First-principles data

According to r2SCAN+D3(BJ), triclinic silver(II) hexafluoroantimonate [P-1, No. 2] has a maximum distance from Ag to its first-shell neighbors of 2.136 angstrom.
At the r²SCAN level, Ag5Al4 [P-1] shows a maximum distance from Ag to its first-shell neighbors of 2.980 angstrom.
According to HSE, Ag2GeS3 [Cmc21] (-1.2% uniaxial strain along [010]) has a maximum distance from Ag to its first-shell neighbors of 2.613 angstrom and an average strain perpendicular to the loading direction of 0.446 %.
According to r²SCAN, orthorhombic Ru4Cu3Ag2 [Imm2, No. 44] (at 6 GPa) has a maximum distance from Ag to its first-shell neighbors of 2.808 angstrom and a relative change in volume ΔV/V0 of -2.727 %.
At the r²SCAN level, orthorhombic Ru2CoAgAl6 [Amm2, No. 38] (at 5 GPa) shows a maximum distance from Ag to its first-shell neighbors of 3.080 angstrom and a relative change in volume ΔV/V0 of -2.817 %.
According to r²SCAN, monoclinic AgCu3 [C2/m, No. 12] (-1.2% biaxial strain in the (001) plane) has a maximum distance from Ag to its first-shell neighbors of 2.673 angstrom and a strain component in the direction normal to (001) of 1.830 %.
At the HSE level, orthorhombic Mg2AgF5 [Cmcm, No. 63] (+2% biaxial strain in the (001) plane) shows a maximum distance from Ag to its first-shell neighbors of 2.458 angstrom and a strain component in the direction normal to (001) of -1.577 %.
At the r²SCAN level, monoclinic Ag4Sn [C2/m, No. 12] (+3.6% biaxial strain in the (100) plane) shows a maximum distance from Ag to its first-shell neighbors of 3.100 angstrom and a strain component in the direction normal to (100) of -5.493 %.
According to GGA-PBEsol, orthorhombic Ag4Co [Ibam, No. 72] (-0.75% uniaxial strain along [100]) has a maximum distance from Ag to its first-shell neighbors of 3.307 angstrom and an average strain perpendicular to the loading direction of 0.300 %.
According to r²SCAN, monoclinic Ag2Cu2AlInGa2Se4Te4 [C2, No. 5] (+2% biaxial strain in the (100) plane) has a maximum distance from Ag to its first-shell neighbors of 2.782 angstrom and a strain component in the direction normal to (100) of -1.504 %.
According to r²SCAN, Ag2Cu4Pt [Imm2] (+1.2% uniaxial strain along [100]) has a maximum distance from Ag to its first-shell neighbors of 2.957 angstrom and an average strain perpendicular to the loading direction of -0.480 %.
At the HSE level, orthorhombic Ag2GeSSe2 [Cmc21, No. 36] (+2.4% biaxial strain in the (001) plane) shows a maximum distance from Ag to its first-shell neighbors of 2.783 angstrom and a strain component in the direction normal to (001) of -2.119 %.